DFT results

Calculations on an ultrathin sheet of chromium selenide bromide in P3m1, #156 (layer count 1) with DFT (LDA) yield a net moment of 1.00 μB per atom.
With SCAN+rVV10, we obtain for a neutral Cl vacancy in NaICl2 in R-3m (28-atom cell, from the pure elements) (remark: doubtful: it includes the strain energy of another functional's geometry) a defect formation energy of 1.85 eV.
With DFT (r2SCAN), we obtain for Bi incorporated on the Ge sublattice in La4GeAs2 in I-42d, #122 (1 of 4 replaced) a lattice constant a of 9.359 Å, a lattice constant c of 9.270 Å, a mean distance from the doped site to its 8 nearest neighbours of 3.348 Å and a change in volume per atom of 1.568 %.
Calculations on YScN2 (110) in I4_1/amd, #141 (d_slab = 9.9 Å) with HSEsol yield an electron affinity of 2.02 eV.
Calculations on Sc4GaN5 (010) in Immm, #71 (d_slab = 8.9 Å) with SCAN+rVV10 yield a calculated band gap of 0.96 eV.
With hybrid DFT (HSE06), we obtain for NaLi3C2O6 in P-3m1, #164 (remark: doubtful: the cell and its end members may not have kept one structure) an energy of mixing from Na2CO3 and Li2CO3 in the P63/mmc structure of 36.09 meV/atom.
With DFT-PBEsol, we obtain for a slab cut parallel to the (100) plane of TaWO4 (~8 Å thick ({001} of the parent tetragonal lattice), outermost Ta replaced by Nb) a mean distance to the nearest neighbour of 1.936 Å, a height between the outermost atoms of 7.278 Å and a distance from a replaced site to the nearest atom of the rest of the film of 1.871 Å.
With LAK, we obtain for the (110) surface of GeSi3 in I-42d (11.6 Å film, hydrogen-capped) an ionization potential of 4.82 eV.
Calculations on the (11-20) surface of BaZnAl2 in R-3m (4.3 Å film) with r2SCAN+D3(BJ)-ATM yield a density of states within about 0.2 eV of the Fermi level of 0.578 states/eV per atom.
Calculations on TaMo3Se4S2Te2 in Cm with r2SCAN+D3(BJ) yield a density of states within about 0.4 eV of the Fermi level of 0.324 states/eV per atom and an energy of mixing from TaMo3Se6Te2 and TaMo3S6Te2 in the Cm structure of -0.005 meV/atom.
With hybrid DFT (HSE06), we obtain for a neutral Ni-site vacancy in La2RhNiB2N2 in P-4m2, #115 (cell size N_atoms = 32) a density of states within about 0.4 eV of the Fermi level of 0.265 states/eV per atom.
With DFT (r2SCAN), we obtain for a neutral Ba vacancy in Ba2Mg17 in R-3m (38-atom cell, Ba-rich) a defect formation energy of 2.90 eV.
With hybrid DFT (HSE06), we obtain for a neutral Ba-site vacancy in BaCu2Sb2 in P4/nmm, #129 (30-site supercell, all Δμ = 0 relative to the elemental phases) (remark: doubtful: it includes the strain energy of another functional's geometry) a defect formation energy of 4.26 eV.
With r2SCAN+rVV10, we obtain for As incorporated on the S sublattice (next to 1 Cu and 3 Ti) in Cu2CoTi3S8 in R-3m, #166 (1 of 16 replaced) a density of states within about 0.4 eV of the Fermi level of 0.321 states/eV per atom, a spin polarisation near the Fermi level of 30.76 %, a net spin moment of the cell of 1.022 μB and a largest spin moment on one atom of 0.865 μB.
Calculations on an ultrathin sheet of HfSbTe4 in C2/m, #12 (2L) with r2SCAN+D3(BJ) yield a mean distance to the nearest neighbour of 2.899 Å, a height between the outermost atoms of 10.27 Å and a mean spacing of the layers of 6.727 Å.
With DFT-PBEsol, we obtain for a neutral Cu-site vacancy in ScTiCu4Al2 in Fddd, #70 (cell size N_atoms = 32) a density of states within about 0.4 eV of the Fermi level of 0.349 states/eV per atom.